DFT results

formula  space group  theory  remark  ΔE_f [eV/atom]
AgCuAl intermetallic  Ama2, no. 40  WC  doubtful: it includes the strain energy of another functional's geometry  -0.1
Sr2Mn2OTe2F2  I4/mmm, no. 139  hybrid DFT (HSE06)  -  -2.4
zirconium titanium tin silicide (Zr3Ti3Sn2Si)  P-62m, no. 189  hybrid DFT (HSE06)  -  -0.7
aluminum selenide (Al2Se5)  I4/m, no. 87  SCAN+rVV10  -  -0.7
SbSF  Pnma, no. 62  HSE06+D3(BJ)  -  -1.2
Ru5Cu3 intermetallic  Amm2, no. 38  DFT (PBEsol)  -  0.3
Mg3Cd3SeTe5  P3m1  PET-MAD-S 1.6 (machine-learned potential)  -  -0.9
Ga4PN2Sb  P-4m2, no. 115  DFT (r2SCAN)  -  -0.1